Calculated properties

Calculations on the 119Sn Mössbauer spectrum of NaSn2Cl5 in Pnnm with r2SCAN+rVV10 yield an average Mössbauer isomer shift (IS) referenced to CaSnO₃ or SnO₂ of 3.87 mm/s.
Calculations on 119Sn Mössbauer spectroscopy of Sn₃RuLa₄ in Pmm2, #25 with r²SCAN yield an average Mössbauer isomer shift (IS) referenced to CaSnO₃ or SnO₂ of 1.94 mm/s.
Calculations on 119Sn Mössbauer spectroscopy of Sn₇Pt₂Sr₃ in Cmmm, #65 with r²SCAN yield an average Mössbauer isomer shift (IS) referenced to CaSnO₃ or SnO₂ of 2.20 mm/s.
With r²SCAN, we obtain for 119Sn Mössbauer spectroscopy of Sn₂Co₂VNb in Pm, #6 an average Mössbauer isomer shift (IS) referenced to CaSnO₃ or SnO₂ of 1.47 mm/s.
With r2SCAN+rVV10, we obtain for 119Sn Mössbauer spectroscopy of Sn₂Ga₂Se₅ in Pna2₁, #33 an average Mössbauer isomer shift (IS) referenced to CaSnO₃ or SnO₂ of 3.43 mm/s.
With r²SCAN, we obtain for 119Sn Mössbauer spectroscopy of Sn₃RhSr₃ in C2/m, #12 an average Mössbauer isomer shift (IS) referenced to CaSnO₃ or SnO₂ of 1.96 mm/s.
With r²SCAN, we obtain for 119Sn Mössbauer spectroscopy of Sn₃Rh₄MgSr₂ in P4̄m2, #115 an average Mössbauer isomer shift (IS) referenced to CaSnO₃ or SnO₂ of 1.71 mm/s.
With r²SCAN, we obtain for 119Sn Mössbauer spectroscopy of Sn₄Ag₃CuSr₂ in P4̄m2, #115 an average Mössbauer isomer shift (IS) referenced to CaSnO₃ or SnO₂ of 2.05 mm/s.